{"compound": "β-Si3N4(0001) with 6.0 NH2 and 6.0 NH per nm²", "system": "etch step (*N)2(*NH)Sn(NH2) + HF(g) + H2O(g) → (*N)2(*NH)SnF + H2O(g) + NH3(g) (HF replacing NH2, with H2O as the proton's relay; Sn in place of the reacting Si atom), 1.50 nm² cell", "method": "HSE06-D3(BJ)//r2SCAN+rVV10 with a ωB97M-V cluster correction", "remark": "not checked against measurements; a proton is already shared or passed in the adsorbed state", "co-adsorption energy of both molecules before reaction (negative if bound) [eV]": -1.23}
{"compound": "non-crystalline SiO2 with free OH at an areal density of 1.4 nm⁻²", "system": "etch step (*O)3SiF + HF(g) + NH3(g) → (*O)2SiF2 + *OH + NH3(g) (HF breaking the Si-O back bond, with NH3 as the proton's relay), at the Si that starts bonded to F at 1.58, O at 1.62, O at 1.64 and O at 1.66 Å, whose 1.66 Å bond breaks, 1.45 nm² cell", "method": "rev-vdW-DF2//r2SCAN+rVV10", "remark": "not checked against measurements; one patch of a glass that a learned potential made; one site of one small amorphous model; the surface is metastable, as it has a lower form", "co-adsorption energy of both molecules before reaction (negative if bound) [eV]": -1.32, "reaction energy (from the separated reactants to the separated products, at the best site found) [eV]": -1.69, "reaction energy (from the separated reactants to the adsorbed products, before desorption) [eV]": -2.22}
{"compound": "slab of Si0.5Ge0.5(100) with OH and H bonded to the Si and Ge atoms of each dimer, respectively, on alternating sides of the row", "system": "etch step (*GeH)(*Si)2Si(OH) + HF(g) + HF(g) → (*Si)2SiF(OH) + *GeH2 + HF(g) (HF breaking the Si-Ge dimer bond, with a second HF as the proton's relay), at the Si that starts bonded to O at 1.66, Si at 2.35, Si at 2.36 and Ge at 2.47 Å, whose 2.47 Å bond breaks, 1.22 nm² cell", "method": "RPBE//r2SCAN+rVV10", "remark": "not checked against measurements; one random arrangement of the alloy", "co-adsorption energy of both molecules before reaction (negative if bound) [eV]": -0.67, "reaction energy (from the separated reactants to the separated products) [eV]": -0.87, "reaction energy (from the separated reactants to the separated products, at the best site found) [eV]": -0.92, "reaction energy (from the separated reactants to the adsorbed products, before desorption) [eV]": -1.01, "desorption energy of the gaseous product [eV]": 0.14}